When one CH4 molecule in non-crystalline TiSi2O6 (at one cell's bottleneck, in a ring of 1 Ti, 7 Si and 8 O atoms, centred 1.74 Å from the nearest atom of the undisturbed glass, closest contact H to O 2.19 Å) is calculated with transition-state theory on r²SCAN+rVV10 (remark: not checked against measurements; a learned potential made the glass; uncertain by an order of magnitude or more; a real film may be far more permeable), the log₁₀[P/(mol m⁻¹ s⁻¹ Pa⁻¹)] (that cell, dilute gas, 25 °C) is -43.1, the log₁₀[P/(mol m⁻¹ s⁻¹ Pa⁻¹)] (that cell, dilute gas, 200 °C) is -32.9, the log₁₀[P/(mol m⁻¹ s⁻¹ Pa⁻¹)] (that cell, dilute gas, 400 °C) is -27.7 and the log₁₀[P/(mol m⁻¹ s⁻¹ Pa⁻¹)] (that cell, dilute gas, 900 °C) is -22.2.

When an O atom (bonded to Mo, and to La of the surface; one of 2 alike) of intact adsorbed MoO2Cl2 on bare hexagonal La2O3(0001) surface (surface coverage 0.83 nm⁻²) is calculated with r²SCAN ΔSCF on r²SCAN+rVV10 geometries (remark: not checked against measurements; a little less sure, as it converged slowly), the O 1s XPS chemical shift referenced to the O atom bonded to Mo in the free MoO2Cl2 molecule is -2.96 eV and the core-hole screening part of the O 1s CLS relative to O bonded to Mo in an isolated MoO2Cl2 molecule is -1.46 eV.

We ran HSE06-D3(BJ) on the band of the bend of OH bonded to Si (the highest in wavenumber of 3 such; one mode per cell) on amorphous SiO2 with 4.1 OH/nm² (cell area 1.5 nm²) (remark: not checked against measurements; one small patch, and a learned potential made the glass) and found that its IR intensity per cell from the dynamic dipole normal to the surface is 30 km/mol.

We ran r²SCAN+rVV10 on a shorted capacitor of wurtzite AlN (0001) between Al(111) electrodes (8 cation planes thick, fcc Al strained to fit the film, abrupt single-domain model, polarized from bottom to top, with one N vacancy in the outermost layer at the top interface, one per 58 Å², neutral cell, planes counted from the interface that the polarization points away from) (remark: not checked against measurements; an electrode reconstructed) and found that its mean cation Bader charge q_Bader in cation plane 1 is 2.40 e, its mean cation Bader charge q_Bader in cation plane 2 is 2.40 e, its mean cation Bader charge q_Bader in cation plane 3 is 2.40 e, its mean cation Bader charge q_Bader in cation plane 4 is 2.40 e, its mean cation Bader charge q_Bader in cation plane 5 is 2.40 e and its mean cation Bader charge q_Bader in cation plane 6 is 2.40 e.

When an additional nickel atom in the amorphous La2Si2O7 matrix (in the 0 charge state, mean over the most stable site of each cell) is calculated with HSE06 on r²SCAN geometries (remark: not checked against measurements; a learned potential made the glass), the solution energy (atomic Ni reference) is -1.83 eV.

When hydrogen interstitial close to the amorphous La2O3/amorphous SiO2 interface (4.0 Å into amorphous La2O3 from interface 1, bonded to 1 La + 1 O at charge +1 and to 3 La at charge -1, EF at the VBM of amorphous La2O3, vs H2 molecules) is calculated with HISS (remark: one site in one model; the H stays a proton, with its electrons on the stack's own atoms; a charge may be bound only by the small cell; not checked against measurements), the E_form(q = 0) is 0.71 eV.

We ran r2SCAN on an In atom (bonded to 5 O at 2.08 to 2.25 Å) in amorphous In-Ga-Zn oxide (In:Ga:Zn = 2:3:1) (defect-free, quenched sample 5) (remark: such values missed their lab check, which had only other elements; a learned potential made the glass) and found that its ¹¹⁵In quadrupolar coupling constant C_Q is -258 MHz and its quadrupolar asymmetry parameter ηQ is 0.65.

When an O vacancy near the interface of Hf0.5Zr0.5O2 on SiO2 on Si(001) (2.7 Å into the amorphous Hf0.5Zr0.5O2 from interface 2, the first interface of SiO2 with Hf0.5Zr0.5O2, at a site bonded to 1 Hf + 2 Zr) is calculated with HISS (remark: one site in one model; shallow levels aren't counted; includes a wider rearrangement of the stack; a lower structure may be missing), the stable charge state at the Si VBM is 2 e and the stable charge state at the Si CBM is 0.00 e.

When a defect pair of substitutional oxygen on the carbon site and substitutional sulfur on the carbon site in 4H-silicon carbide (P6_3mc) (4H polytype, charge 0, C1 symmetry, local vibrational mode: the only one, an asymmetric Si-O-Si stretch) is calculated with r2SCAN (remark: the structure may be metastable in r2SCAN), the harmonic ¹⁶O → ¹⁸O isotope shift for the defect O atom is -36.3 1/cm.

We ran B3LYP-D4/C-PCM on the aqueous cleavage of the Ti-N bond of Ti(OH)3-NHTi(OH)3 (a cluster model of the oxidised surface of a nitride of Ti) by water (helped by NH3) (extra explicit H2O: 3, etchant: 1 mol/L, reaction type: hydrolysis) (remark: this method missed its lab check; the metal has fewer neighbors than in many solids, so may react far more easily than its film; the metal may hold too few waters; ωB97M-V's barriers on metals are below measured ones; forms with a further bridge, which can be much lower, were left out) and found that its free-energy increase ΔG at 25 °C between the two states identified by ωB97M-V as setting the barrier is 25.0 kJ/mol.

When B migration by the interstitial mechanism in NiSi (Pnma) (in the slowest direction, along [001]) is calculated with RPBE + harmonic transition-state theory on rescaled r²SCAN geometries and vibrations (remark: not checked against measurements; the barrier for three-dimensional diffusion is at rougher settings; one hop wasn't confirmed by a DFT saddle, so a barrier may be higher; most of the impurity would be trapped at vacancies, so a measured diffusivity would be lower), the log10 diffusivity (m²/s, T = 100 °C) is -19.3, the log10 diffusivity (m²/s, T = 400 °C) is -13.5, the log10 diffusivity (m²/s, T = 800 °C) is -10.8, the Arrhenius activation energy Ea of diffusion at 400 °C is 0.97 eV and the log₁₀ of the diffusivity prefactor in m²/s at 400 °C is -6.2.

We ran r²SCAN with HSE06 band edges on substitutional rhodium on the lithium site in ferroelectric lithium niobate (R3c) (each chemical potential set to the energy per atom of the pure element) (remark: not checked against measurements) and found that its ΔHf (EF = E_VBM + Eg/2) is 2.53 eV and its stable charge state q at midgap EF is 2 e.

When an O atom (bonded to 4 Ga; 3.72 Å from the defect) at interstitial H (charge +1; as a hydroxyl; nearest metals Ga at 2.5 Å, Ga at 2.5 Å, Ga at 2.6 Å, Ga at 2.8 Å and Ga at 2.8 Å) in amorphous Ga2O3 (a-Ga2O3) is calculated with LAK on r²SCAN geometries (remark: such values missed their lab check; a learned potential made the glass), the ¹⁷O C_Q is -3.10 MHz.

We ran RPBE ΔSCF on r²SCAN+rVV10 geometries on a Si atom (bonded to 2 H and 2 N, and to 2 Cu of the surface) of intact adsorbed SiH2(NMe2)2 on bare Cu(111) (coverage 1.14 per nm²) (remark: its lab check passed, but had no case like this) and found that its BE(Si 2p3/2) relative to the Fermi edge with single-line experimental calibration is 100.80 eV.

We ran harmonic transition-state theory on optB88-vdW//rev-vdW-DF2 on the reaction Ni(Me-amd)2* → Ni(CH3NC(CH3)NCH2)(Me-amd)* + H* on Al/Ni-terminated NiAl(110) precovered with 21.9 Ni per nm² (1.64 nm² cell, Me-amd: N,N'-dimethylacetamidinate) (remark: the same calculation in rev-vdW-DF2 missed its lab check on clean surfaces' barriers; the surface itself rearranges; the program warned about an electronic state; may be too fast, as any rise to the separated fragments isn't counted) and found that its log10 kf(200 °C) in s⁻¹ is 7.6, its log10 kf(300 °C) in s⁻¹ is 8.7 and its log10 kf(400 °C) in s⁻¹ is 9.4.

We ran PBEsol on Cl diffusion along the Σ3 (111)[1-10] symmetric tilt grain boundary in fcc Rh (remark: the same calculation in r2SCAN missed its lab check) and found that its energy of substitutional Cl relative to the lowest-energy Cl configuration there is 0.00 eV, its excess energy of the Cl_Rh–V_Rh defect complex over the most favorable Cl state there is 0.55 eV and its excess energy of interstitial or interstitialcy Cl over the most favorable Cl state there is 2.46 eV.

When wurtzite AlN with 8.33% Si on the cation sublattice and 8.33% C on the anion sublattice (zero stress, one Al44Si4C4N44 SQS supercell, best unconstrained minimum-energy path found for switching 48 f.u.) is calculated with r2SCAN (remark: not checked against measurements), the ferroelectric switching energy barrier is 93.4 meV per formula unit.

We ran harmonic transition-state theory on r²SCAN+rVV10//rev-vdW-DF2 on WCl5* + Si* → WCl4* + SiCl* on Si-terminated tetragonal WSi2(112) with a Si precoverage of 14.5 per nm² (surface cell area 1.24 nm²) (remark: the same calculation in rev-vdW-DF2 missed its lab check on clean surfaces' barriers; the surface itself rearranges; an adsorbed state may be short-lived; the layer rearranges into a lower form than its reference; the barrier may be too high, as the path starts above the reactants' lowest state; the search may have missed a lower arrangement of the layer; the path may rise further; only an estimate, as no saddle converged; further bonds break past the saddle) and found that its log10 kb (s⁻¹ per site, unit coverages) at 300 °C is -11.3.

When F interstitial in a monoclinic HfO2(010) stack sandwiched between TiN(001) electrodes, with 7.5 more O atoms per nm² (in monoclinic HfO2, 10.8 Å from the outermost electrode plane at interface 2, 9.4×10¹³ cm⁻²) is calculated with HSE06 (remark: one site in one model; far spins add noise; only one void was searched; not checked against measurements), the ΔEf at the gate-electrode Fermi level, F2 molecules as reference is -1.79 eV.

When one additional He atom incorporated in an amorphous Ti37Al27C36 matrix (in one cell, at the highest saddle of the easiest endless path, with nearby atoms Ti 1.80, Al 2.16, Al 2.36 Å away) is calculated with r2SCAN (remark: a learned potential made the glass), the He Bader charge is -0.16 e, the approximate partial volume of He is 8.9 Å³ and the greatest distance moved by a host atom (one of the aluminum atoms) is 0.61 Å.

We ran transition-state theory on r²SCAN+rVV10 on one Pt adatom at the A step of Ag(111), the step with a square microfacet (remark: this method missed its lab check on barriers; the adatom is metastable, as it's lower once it enters or rearranges the surface; only a scale, as the barrier is under 3 kT) and found that its rate constant k(250 °C) per path for terrace hops is 1.5e+11 s⁻¹ and its rate constant k(400 °C) per path for terrace hops is 2.4e+11 s⁻¹.

We ran HISS on V_As near the HfO2/GaAs(110) interface (0.9 Å deep in GaAs, measured from interface 1 (upper (110) face of GaAs against HfO2), 3 Ga + 1 Hf neighbours) (remark: one site in one model; a metastable level in HSE06; includes a wider rearrangement of the stack; not converged with the cell's size; the same calculation in HSE06 missed its lab check) and found that its ε(+1/0) − E_VBM, GaAs is 1.00 eV and its ε(0/-1) − E_VBM, GaAs is 0.78 eV.

We ran r2SCAN on ZnSe (F-43m) with Li on 6.25% of the Zn sites (1.4×10²¹ cm⁻³) (periodic array of neutral dopants, at the undoped r2SCAN lattice, no spin-orbit coupling) (remark: not checked against measurements) and found that its εv − εF is 0.208 eV and its height of the conduction-band minimum (CBM) above the Fermi energy is 2.203 eV.

When C on As's site at the Ga core of the Frank partial of vacancy type in GaAs (F-43m) (Burgers vector 1/3⟨111⟩, line along ⟨110⟩, fault plane (111), lowest core structure found, one defect per 16.0 Å of line) is calculated with r2SCAN (remark: this method missed its lab check in Si; includes the potential of a charged line, which depends on the cell), the defect–dislocation binding energy for q = -1, positive for attraction is 0.38 eV.

We ran RPBE on Si3N4 (P31c) (α-Si3N4-type structure, in shear on (0001) along [-12-10], other stresses relaxed) (remark: not checked against measurements; the indices depend on the axes' setting, which may be turned 180° about c from the usual one; the crystal gives way abruptly) and found that its γ_eng at τ_peak is 31.5 %.

We ran PBEsol on the band of the antisymmetric C-H stretch of CH3 bonded to N (the highest in wavenumber of 3 such; 2 modes per cell) at the reacting site after the step Hf(NMe2)4 → Hf(NMe2)3* + NMe2* on bare GaN(10-10) (1.0 nm² cell) (remark: the product may have lower forms) and found that its mean internuclear distance r of the bonds taking part in the stretch is 1.101 Å.

We ran r2SCAN on Ni occupying Si sites at the coincidence-lattice interface of tetragonal MoSi2(110) against Ti-terminated TiN(111) (minimum-energy site, areal solute density 1/0.71 nm⁻², commensurate 4:9 surface cells, θ = 0.1°, ε(TiN) = 0.9%, 0.6%) (remark: an idealized interface, with no sites tried inside the TiN) and found that its shortest Ni-Si distance from the solute is 2.38 Å, its shortest Ni-Ti distance from the solute is 2.53 Å, its shortest Ni-Mo distance from the solute is 2.67 Å, its Bader charge of the nickel solute is -0.63 e, its Hirshfeld spin moment of the Ni solute is 0.00 μ_B and its V_Voronoi of the Ni solute is 13.7 Å³.

We ran r²SCAN on HSE06 geometries on a defect pair of substitutional nitrogen on the oxygen site and an oxygen vacancy in magnesium oxide (MgO) (Fm-3m) (charge 0, spin 1/2, about C2v symmetry, nucleus: Mg with 1 N at 2.04 Å and 4 O at 2.04 to 2.13 Å, 3.14 Å from the atom with the most spin, mean of 2 alike) and found that its ²⁵Mg quadrupolar coupling constant CQ is -12.4 MHz and its atomic spin population (Voronoi partitioning) is 0.090 electrons.

When La on Hf's site next to W on Hf's site in monoclinic HfO2 (P21/c) (charge -1, spin 1, about C1 symmetry, nucleus: La with 7 O at 2.24 to 2.45 Å, part of the defect, 3.36 Å from the atom with the most spin) is calculated with r²SCAN on HSE06 geometries (remark: hardly checked against measurements for such a metal; the isotropic part lacks core polarization), the ¹³⁹La isotropic hyperfine coupling constant is 4.58 MHz and the anisotropic HF constant b of ¹³⁹La (defined by A∥ = a + 2b) is 0.53 MHz.

We ran r2SCAN on an O atom (bonded to 4 Zn; 3.13 Å from the defect) at an O vacancy (charge +2; the missing O was bonded to 1 Ga and 2 Zn; nearest metals Zn at 2.0 Å, Ga at 2.0 Å, Zn at 2.2 Å, Ga at 3.2 Å and Zn at 3.2 Å) in amorphous ternary oxide containing gallium and zinc in a mole ratio of 1 to 2 (remark: such values missed their lab check; a learned potential made the glass; includes a lasting rearrangement of the glass) and found that its ¹⁷O C_Q is 3.15 MHz and its quadrupolar asymmetry parameter ηQ is 0.29.

We ran RPBE ΔSCF on r²SCAN+rVV10 geometries on a surface Ta atom (bonded to 5 N, and to F of the adsorbate; 0.5 Å below the adsorbate-free surface's top heavy atom) beside reacted CH3F (split into CH3 (on Ta) and F (on Ta)) on TaN(100) (cubic, clean, distorted) (surface coverage 0.65 nm⁻²) (remark: its lab check passed, but had no case like this; the thin slab distorts; the surface is metastable, as it has a lower form; the slab is probably too thin, so it may be 0.4 eV off; other products may be lower) and found that its XPS chemical shift of Ta 4f7/2 from the substrate component is 0.33 eV.

We ran r²SCAN+rVV10 on initially bare monoclinic WO3(001), after adsorbing 5.5 HF per nm² (1.08 nm² cell) and found that its highest occupied state of the slab's upper half relative to the vacuum level is -8.31 eV and its LUMO level of the upper half of the slab relative to vacuum is -6.10 eV.